Compound & Space group & Theory & Remark & Formation energy [eV per atom] & measured \\
\hline
In4Te3N & Pm-3m & TPSS & doubtful: it includes the strain energy of another functional's geometry & 0.32 & - \\
AlB2-type zirconium boride & P6/mmm & r²SCAN+rVV10 & - & -1.09 & formation enthalpy -320.6 kJ/mol, or -1.1076 eV/atom (298 K) \\
MgAlB4 & P6/mmm & RPA@r²SCAN & - & -0.18 & - \\
Gd3As2Bi & P-3m1 & PBEsol & - & -1.35 & - \\
CrMo2Rh6Pt3 & C2/m & SevenNet-0 (machine-learned potential) & - & -0.28 & - \\
Ge2GaSbSe5 & R3m & r²SCAN+rVV10 & - & -0.28 & - \\
ordered Sr0.75Ca0.25Ag2 & Cm & HSE06 & - & -0.26 & - \\
ordered Hg0.5Zn0.5S0.5Se0.5 & P6_3mc & PBEsol & - & -0.45 & - \\
BaPdAg2 & R-3m & HSE06 & - & -0.31 & - \\
TiPtAl5 & P4/mmm & HSE06 & doubtful: it includes the strain energy of another functional's geometry & -0.62 & - \\
ordered Cs2Mo0.5W0.5O2S2 & C2 & PBEsol & - & -1.62 & - \\
YCu2Ga3 & P6/mmm & PBEsol & - & -0.43 & - \\
SrAgRhH6 & F-43m & RPA@r²SCAN & - & -0.28 & - \\
W2CoIrNi2Si6 & Fmm2 & PET-OMat-S (machine-learned potential) & - & -0.22 & - \\
CsRb2NbSe3Te & Cm & MACE-MPA-0 (machine-learned potential) & - & -1.06 & - \\
Y2Ir2Li & Immm & N12 & - & -0.54 & - \\
TaRuFe4 & F-43m & AM05 & doubtful: it includes the strain energy of another functional's geometry & -0.06 & - \\
YLuB2 & P-1 & PBEsol & - & -0.43 & - \\
BeCd4STe4 & Imm2 & N12 & - & -0.32 & - \\
TaMoRu4Rh2 & P4/mmm & r²SCAN & - & -0.23 & - \\
Rh6SnSb & Fm-3m & TPSS & - & -0.29 & - \\
c-trizirconium tetranitride & I-43d & LDA & doubtful: it includes the strain energy of another functional's geometry & -1.94 & - \\
Ga4Al3N5As2 & Cm & HSE06 & doubtful: it includes the strain energy of another functional's geometry & -0.53 & - \\
Al8Ga & I4/mmm & AM05 & doubtful: it includes the strain energy of another functional's geometry & 0.00 & - \\
MoMn2Si & Fm-3m & LDA & - & -0.36 & - \\
ScZr4Tl & Cmmm & r²SCAN & - & -0.13 & - \\
GaAl2BN4 & I-42m & r²SCAN & - & -1.19 & - \\
K2SICl3Br2 & Fmm2 & r²SCAN & - & -1.03 & - \\
Al3BN2P2 & P3m1 & RPA@r²SCAN & - & -0.81 & - \\
Ga3Al2As4Sb & Imm2 & SOGGA11 & - & -0.31 & - \\
YLu3Ag2O4 & Amm2 & PBEsol & - & -2.45 & - \\
MgNa2SnTe4 & I-4 & PBEsol & - & -0.57 & - \\